Zr2Pb2CGe3 [Pmm2]
functional: PBEsol
D(E) averaged from about 0.2 eV below to about 0.2 eV above EF: 0.568 states/eV per atom

ZnSe [No. 225], (001) in-plane biaxial strain of +3%
functional: r²SCAN
D(E) averaged from about 0.2 eV below to about 0.2 eV above EF: 0.281 states/eV per atom
average vF: 3.979 10⁵ m/s
strain-induced change in total energy: 12.54 meV/atom
average in-plane normal stress (+ tensile, − compressive): 3.305 GPa